DFT results

Mg2O7Zn5 [Imm2, orthorhombic] (Imm2 chemical order, 48% hetero-pairs) was studied in rigid-ion Morse (force field), where its energy per atom referenced to the Imm2-ordered phase with 29% unlike pairs equals -0.348 meV per atom.